Simulation summary

CaPbOPo in P4/nmm; PET-MAD-S 1.6 (machine-learned potential); energy of mixing from Pb2OPo and Ca2OPo in the P4/nmm structure: 138.6 meV/atom
Ca7PbO4Po4 in I-42m; DFT-LDA (remark: doubtful: it includes the strain energy of another functional's geometry); energy of mixing from Pb2OPo and Ca2OPo in the P4/nmm structure: 31.26 meV/atom